First-principles data

Rh2PtCu3 in Amm2 | SOGGA11 | theoretical E_gap 0.00 eV
HgI in Cmme | r2SCAN+D3(BJ) (remark: doubtful: it relaxed to a cell whose proportions differ from the given one's by over 8%) | lowest zone-center optical phonon frequency (negative if imaginary) -82.17 cm⁻¹
Ga2Se2Te in I41md, -4.5% biaxial strain parallel to (110) | DFT (PBEsol) | lowest zone-center optical phonon frequency (negative if imaginary) 38.33 cm⁻¹
Ag3VTe4 in P-43m | TM (remark: doubtful) | conduction-band effective mass 1.83 m_0
ZrNiCuAl in P-6m2 | EAM (force field) | Voigt–Reuss–Hill shear modulus 24.78 GPa | E_VRH 68.97 GPa | elastic constant C11 136.6 GPa | elastic constant C12 106.8 GPa | elastic constant C13 74.51 GPa | elastic constant C33 170.4 GPa
TiGaSi in Cmcm | SCAN+rVV10 | theoretical E_gap 0.00 eV
In2AlAsSb2 in I-4m2, +1.5% biaxial strain parallel to (001) | DFT (PBEsol) | atomic volume 31.1 Å³ per atom
LaTiNiAs2 in I-4m2 | PET-OMat-S (machine-learned potential) | Voigt–Reuss–Hill shear modulus 33.00 GPa | E_VRH 87.86 GPa | elastic constant C11 135.7 GPa | elastic constant C12 75.45 GPa | elastic constant C13 64.64 GPa | elastic constant C33 107.8 GPa
NiRu2 in P-3m1 | DFT (PBEsol) | incompressibility 290 GPa
Nb6RhPt in Pm-3 | hybrid DFT (HSE06) | theoretical E_gap 0.00 eV
CaMg2Bi2 in P-3m1, pressure: 0.5 GPa | DFT (PBEsol) | theoretical smallest direct gap 0.553 eV
CaMgSi in P63mc | DFT-LDA | density of electronic states g(E) within roughly 0.2 eV on either side of the Fermi level 0.110 states/eV per atom
CaAg3Ga2 in Cmmm | hybrid DFT (HSE06) (remark: without LO-TO splitting) | maximum zone-center phonon frequency (no LO-TO splitting) 215 cm⁻¹
Zr3Au in P4/mmm, on the lattice of Nb3Au | MS2 | density of electronic states g(E) within roughly 0.2 eV on either side of the Fermi level 1.165 states/eV per atom | average band velocity magnitude at E_F 3.498 10⁵ m/s
Pb3Zr2SnO9 in P3m1 | SevenNet-0+D3(BJ) (machine-learned potential) | atomic volume 14.6 Å³ per atom
AlHf2Ti in P4/mmm | DFT (PBEsol) | incompressibility 115 GPa